Simulation summary

crystal, space group, case, method, remark, result
Pt2MnSe6, "C2/m, monoclinic", "nanosheet, 2-layer slab", PBEsol+DMFT, -, long-time d-shell moment in the paramagnet (maximum over sites) 3.406 μ_B; instantaneous d-shell moment (maximum over sites) 3.612 μ_B
Pd2YSi, "P63/mmc, hexagonal", "(10-10)-oriented surface, 14.7-Å-thick slab", r2SCAN+D3(BJ)-ATM, -, work function φ 3.48 eV
V15Rh, Pm-3m, -, HSE03, -, DOS near EF (about ±0.4 eV) 1.217 states/eV per atom
SnRhIrLaP, "P4/nmm, tetragonal", "(100)-oriented surface, 4.1-Å-thick slab", r2SCAN+SOC, -, DOS near EF (about ±0.2 eV) 0.579 states/eV per atom
Cu2Pt9W, "P4/mmm, tetragonal", "neutral point defect Vac_Pt (site 1 of 4), 48-atom supercell, referenced to the pure elements", GGA-PBEsol, -, energy of formation 1.49 eV
Ag2CaSrAs2, "P-3m1, trigonal", "(11-20)-oriented surface, 4.5-Å-thick slab", HSE, -, calculated direct band gap 0.824 eV
CuPtNb, "P-6m2, hexagonal", -, DFT-LDA, doubtful: it includes the strain energy of another functional's geometry, heat of formation -0.39 eV per atom
FeCoSi, P-62m, "(10-10) surface, 5.1 Å film", r2SCAN+SOC, -, total magnetic moment per atom 1.23 μB per atom
OsK2Br6, "C2/m, monoclinic", -, GGA-PBEsol, -, total magnetic moment per atom 0.22 μB per atom
CrLaCl2F4, "I4/mmm, tetragonal", -, PBEsol+U, doubtful, electron band mass 0.82 m₀
CdBaOSe, "P63mc, hexagonal", "point defect Cu_Cd, substituted fraction x = 1/8", r2SCAN+D4, -, total spin magnetic moment of the cell 1 μ_B; maximum site-projected spin moment 0.438 μ_B
Sc2CS, "R-3m, rhombohedral", "neutral point defect Vac_S, 28-atom supercell, referenced to the pure elements", r²SCAN, -, energy of formation 4.37 eV